When La2Pt3Al4Sn (P-4m2) is calculated with r2SCAN, the V_zz at the La nucleus is 7.21 ×10²¹ V/m², the lanthanum electric field gradient (EFG) asymmetry parameter is 0.67, the La NQCC (absolute value) is 35.9 MHz, the highest nuclear quadrupole resonance frequency of lanthanum is 7.33 MHz, the V_zz at the Sn nucleus is -19.9 ×10²¹ V/m² and the tin electric field gradient (EFG) asymmetry parameter is 0.00.
We ran r2SCAN on PtPdNb (Cmcm) and found that its V_zz at the Nb nucleus is 2.99 ×10²¹ V/m², its niobium electric field gradient (EFG) asymmetry parameter is 0.61, its Nb NQCC (absolute value) is 23.2 MHz, its highest nuclear quadrupole resonance frequency of niobium is 3.74 MHz, its V_zz at the Pd nucleus is -4.56 ×10²¹ V/m² and its palladium electric field gradient (EFG) asymmetry parameter is 0.93.